Simulation summary

sodium tin chloride (Na2SnCl6) (#149) / r2SCAN meta-GGA / crystal density: 2.63 g/cm³ / energy relative to competing phases: 17 meV atom⁻¹ / cohesive energy: 3.05 eV atom⁻¹
YAgPb (P-62m) / r2SCAN meta-GGA / heat of formation: -0.50 eV atom⁻¹
GaAs, doped with 10^17.2 cm⁻³ Be, grown at 625 °C with anion share 0.5 and 10^−1 bar of hydrogen, annealed at 450 °C / VASP (PBEsol with hybrid band edges) (remark: in holes, at the solubility limit) / log10 of the doping limit in cm⁻³: 19.60
lithium lead oxide (Li2PbO3) (#15) / HSE06+D3 / net magnetization: 0.00 μB per atom
LiSrPd4 intermetallic (#65) / DFT-LDA / heat of formation: -0.44 eV atom⁻¹
Lu3CoGa5 intermetallic (#189), interstitial H (H_i) / r2SCAN meta-GGA / H binding energy (one added atom): 0.19 eV / effective volume of one added hydrogen atom: 1.2 Å3 / net spin moment change of the simulation cell after inserting one hydrogen atom: 0.00 Bohr magnetons
LaLuCu2 (Fm-3m) / r2SCAN meta-GGA / net magnetization: 0.00 μB per atom
HO–Si(O)–O–Si–CCH dimer configuration under an applied strain of +0.5% / DFT (PBE) / E_strain + E_steric: 0.48 eV per dimer
AlOBr (Pca21) / r2SCAN+rVV10 / net magnetization: 0.00 μB per atom
InP: the InP(110) surface with 1 Cl, 1 S and 2 H added, structure 4789b2 / our DFT code (PBEsol) / energy relative to the initial configuration: -0.26 eV
magnesium rhodium germanide (MgRh2Ge) (#225) / r2SCAN meta-GGA / average volume per atom: 13.8 A^3/atom
CrB-type VB (Cmcm), (010) surface / r2SCAN meta-GGA / E_surf: 4.06 J/m2